First-principles data

- B24Sr3Y (space group Pmmm): r²SCAN nearest neighbours (B–B) 1.66 Å, nearest neighbours (Y–B) 3.02 Å, nearest neighbours (Sr–B) 3.05 Å
- AlMgO5P (space group P2_1/c): GW (G₀W₀@r²SCAN) calculated least direct gap 8.92 eV, quasiparticle weight at valence top 0.82, quasiparticle weight at conduction bottom 0.88
- CaCuAs2O7 (space group P21/c): r²SCAN hole mass (along b) 14 m_e, hole mass (at 2° from c) 15 m_e
- Ca2NiPd2 (space group Immm): r²SCAN states at the Fermi level per eV per atom of its element (Ca 3d) 0.16, states at the Fermi level per eV per atom of its element (Ni 3d) 0.66, states at the Fermi level per eV per atom of its element (Pd 4d) 0.15